First-principles data

According to DFT-LDA, TaSeS (space group P6̄m2, No. 187) has a calculated band gap of 0.00 eV. In the lab, TaSeS (phase not stated) shows a band gap of 0 eV (a metal, no gap).